DFT results

Q: What does r2SCAN give for oxygen vacancy (V_O) close to the interface between amorphous Al$_2$O$_3$ and amorphous InGaZnO$_4$ (a-Al$_2$O$_3$ side, 4.3 Å from interface 1, site with 4 Al nearest neighbors) (remark: one site in one model; shallow levels aren't counted; includes a wider rearrangement of the stack; a lower structure may be missing)?
A: The Fermi-level-independent charge state in the band gap of amorphous InGaZnO$_4$ is 2 e.

Task: estimate the HSE06 result for V_O + H near the interface of a-SiO$_2$ on a-InGaZnO$_4$ (model 2) (at a depth of 6.6 Å in amorphous InGaZnO$_4$ from interface 1) (remark: one site in one model; shallow levels aren't counted; the passivant doesn't stay bonded at the defect; includes a wider rearrangement of the stack; its depth differs with its charge).
Answer: Fermi-level-independent charge state in the band gap of amorphous InGaZnO$_4$ 3 e

Q: What does HISS give for oxygen vacancy (V_O) close to the interface between amorphous HfO$_2$ and amorphous InGaZnO$_4$ (a-HfO$_2$ side, 3.3 Å from interface 2, site with 4 Hf nearest neighbors) (remark: one site in one model; shallow levels aren't counted; a lower structure may be missing)?
A: The Fermi-level-independent charge state in the band gap of amorphous InGaZnO$_4$ is 2 e.